First-principles data

| Crystal | Space group | Case | Method | Remark | Result |
|---|---|---|---|---|---|
| Mo | Im-3m | W-C pair (W on Mo's site and interstitial C), 108-site supercell | r²SCAN | - | W-C distance (in the most stable configuration found) 4.84 Å |
| α-cristobalite SiO2(101) with a single-silanol density of 4.9 nm⁻² | - | band of the Si-O stretch of O bonded to Hf and Si (mixed with the Hf-O stretch of O bonded to Hf and Si; one mode per cell) at the reacting site before the step O-HfI3* + H2S → O-HfI2(SH)* + HI (earlier: HfI4 binds at O-H and loses I as HI), 1.6 nm² supercell | PBEsol | not checked against measurements | infrared intensity (per cell, field normal to the surface) 400 km/mol |
| isolated slab with 6 metal-atom layers built from bulk P21/c Hf0.5Zr0.5O2 in the (001) orientation | - | alternating Hf and Zr planes, 4 H2O adsorbed per 27 Å² cell on each surface | r2SCAN+rVV10 | not checked against measurements; some molecules are loosely bound and turn easily; sensitive to the arrangement of H; the k-mesh can miss a band edge | electron affinity (from the bulk band edge, face with the lower vacuum level) 2.37 eV |
| monoclinic zirconia | - | magnesium dopant on a zirconium site neighboring a vacancy on the oxygen sublattice (Mg_Zr–V_O), charge -1, spin 1/2, on the O site with 3 Zr at a mean 2.09 Å, about C1 symmetry, nucleus: Zr with 7 O at 2.06 to 2.27 Å, 3.4 Å from the atom with the most spin | PBEsol on HSE06 geometries | hardly checked against measurements for such a metal; much of the isotropic part may be the PAW potential's error; the isotropic part is numerically unsure by about 3 MHz; the orbital term is left out, and may be large; the isotropic part lacks core polarization | isotropic ⁹¹Zr hyperfine coupling a -9.19 MHz |
| gas-phase reaction Cr(PF3)5 → Cr(PF3)4 + PF3 | - | - | a collision-limit estimate on CCSD(T)//PBE0-D3(BJ) | not checked against measurements | log10 of an upper bound on the high-pressure rate constant in s⁻¹ (200 °C) 0.2; log10 of an upper bound on the high-pressure rate constant in s⁻¹ (300 °C) 3.5; log10 of an upper bound on the high-pressure rate constant in s⁻¹ (400 °C) 5.9 |
| amorphous In-Ga-Zn oxide (In:Ga:Zn = 2:3:1) | - | O atom (bonded to 1 In, 1 Ga and 1 Zn at 1.81 to 2.08 Å), defect-free, quenched sample 7 | HSE06 on r2SCAN geometries | such values missed their lab check; a learned potential made the glass | quadrupole coupling C_Q of ¹⁷O -5.40 MHz |
| heavily indium-doped 3C-SiC (F-43m, doping concentration 3.0×10²¹ cm⁻³, 6.25% C-site substitution) | - | periodic charge-neutral doping, pristine r2SCAN lattice constants, SOC not included | TASK on r2SCAN geometries | not checked against measurements; the valence band edge is ill-defined | theoretical mean energy of the majority-spin In p level in the gap (above the valence band edge) 1.41 eV; theoretical bottom of the majority-spin In p level in the gap (above the valence band edge) 0.92 eV; theoretical top of the majority-spin In p level in the gap (above the valence band edge) 1.89 eV; filling of the majority-spin In p level in the gap 92 %; share on In of the majority-spin In p level in the gap 32 % |
| amorphous In2O3 | - | O atom (bonded to 4 In; 2.52 Å from the defect) at an O vacancy holding one H (charge -1; as H on metal; the missing O was bonded to 4 In; nearest metals In at 1.9 Å, In at 2.2 Å, In at 2.4 Å, In at 2.4 Å and In at 3.4 Å) | r²SCAN | such values missed their lab check; a learned potential made the glass; it may ionize in a larger cell; metals trap two of the electrons, and in HSE06 such forms are almost never as stable as charge +1; includes a lasting rearrangement of the glass | quadrupole coupling C_Q of ¹⁷O 2.44 MHz; field-gradient asymmetry η 0.29 |
| InGaZnO4 | P2/m | Li on Zn's site next to W on In's site, Ga and Zn ordered in rows, charge 0, spin 1, on the In site with 6 O at a mean 2.19 Å, about C1 symmetry, nucleus: In with 6 O at 2.15 to 2.25 Å, 3.3 Å from the atom with the most spin | r2SCAN on HSE06 geometries | sensitive to the k-mesh | quadrupole coupling eQVzz/h of ¹¹⁵In 152 MHz; net spin on the atom (in its Voronoi cell) 0.026 electrons |
| amorphous multicomponent oxide with In, Ga and Zn cations in a mole ratio of 2:1:2 | - | O atom (bonded to 3 In; 3.18 Å from the defect) at an O vacancy (charge 0; the missing O was bonded to 2 Ga and 1 Zn; nearest metals Ga at 1.3 Å, Zn at 1.9 Å, Ga at 2.7 Å, Zn at 2.8 Å and In at 3.4 Å) | r²SCAN | such values missed their lab check; a learned potential made the glass; includes a lasting rearrangement of the glass | quadrupole coupling C_Q of ¹⁷O 4.52 MHz; field-gradient asymmetry η 0.40 |
| β-gallium oxide | - | vacancy on the gallium sublattice neighboring a hydrogen interstitial defect (V_Ga–H_i), 4-fold O-coordinated Ga site, mean distance 1.84 Å, total magnetic moment 1 μB for q = -1 and 0 μB for q = -2, metastable configuration for q = -2 | HISS | the host also self-traps holes; such values missed their lab check | vertical emission energy if radiative (hole capture at charge -2) 1.51 eV; vertical photoionization energy (hole release from charge -1) 4.34 eV |
| α-Al2O3(0001) slab with a fluorinated surface holding 15.3 F per nm² | - | ligand transfer F* + SiCl4 → Cl* + SiFCl3, which hands Cl to a top Al atom (originally bonded to 3 O and 3 F; already with 2 Cl in place of as many F), surface unit cell of 1.37 nm² | transition-state theory on RPBE//r2SCAN+rVV10 | r2SCAN+rVV10 missed its lab check on barriers; a higher saddle may lie on the way; a lower path may exist; a surface atom is also pulled from its site | log10 of the rate of crossing the barrier in s⁻¹ (from the gas at 1 Torr, per free site, 150 °C) -24.3; log10 of the rate of crossing the barrier in s⁻¹ (from the gas at 1 Torr, per free site, 250 °C) -19.1; log10 of the rate of crossing the barrier in s⁻¹ (from the gas at 1 Torr, per free site, 350 °C) -15.5 |
| pristine NiSi(010) in the Pnma setting with b as the smallest lattice parameter | - | surface Si atom (bonded to 4 Ni and Si, and to N of the adsorbate; 0.1 Å above the adsorbate-free surface's top heavy atom) beside intact adsorbed SiH2(NEt2)2, adsorbate coverage of 0.44 per nm² | r2SCAN on r2SCAN+rVV10 geometries | the thin slab distorts; the surface is metastable, as it has a lower form | Bader charge of Si (ground state) 0.80 e; Bader charge of Si (with the core hole, counting its charge) 0.04 e |
| reaction 1/2 [Cu(iPr-amd)]2(g) + 7/2 [AlH(CH3)2]2(g) → CuAl2(s) + Al(iPr-amd)(CH3)2(g) + 4 Al(CH3)3(g) + 7/2 H2(g) | - | iPr-amd: N,N'-diisopropylacetamidinate | r2SCAN+rVV10//rev-vdW-DF2 | this method missed its lab check, putting depositions too far uphill | electronic reaction energy -0.13 eV; reaction free energy with each gas at 1 bar (200 °C) -3.42 eV; reaction free energy with each gas at 1 bar (300 °C) -4.05 eV; reaction free energy with each gas at 1 bar (400 °C) -4.68 eV |
| bare, unpassivated (10-10) GaN | - | O atom (in C5HF6O2; bonded to C, and to Ga of the surface; O-C 1.38 Å, O-surface Ga 1.89 Å) of reacted hexafluoroacetylacetone (enol) (split into C5HF6O2 (on Ga and N) and H (on N)), adsorbate coverage of 1.01 per nm² | r2SCAN ΔSCF on r2SCAN+rVV10 geometries | its lab check passed, but had no case like this; other products may be lower | core-level O 1s binding energy (from the vacuum level of the adsorbate-free surface, calibrated to one measured line) 535.77 eV |
| reaction Al(dmap)Cl* → Al(dmap)* + Cl* on Al-terminated NiAl(100) | - | dmap: 1-dimethylamino-2-propoxide | RPBE//rev-vdW-DF2 | - | activation barrier from the adsorbed reactant 0.06 eV |